According to r2SCAN, B2 GaNi (Pm-3m) has a shear modulus of 51 GPa and a Young's modulus of 139 GPa.